DFT results

At the r2SCAN level, Al6NbTi (Cmmm) ([100] axis strained uniaxially by -1%) shows a DOS within ~0.2 eV of E_F of 0.286 states/eV per atom, an E(ε) − E(0) of 1.532 meV per atom and a uniaxial tensile stress (negative in compression) of -3.208 GPa.
According to PBE, Ge2SiC (P3m1) (under 16 GPa) (remark: doubtful) has a DOS within ~0.2 eV of E_F of 0.263 states/eV per atom.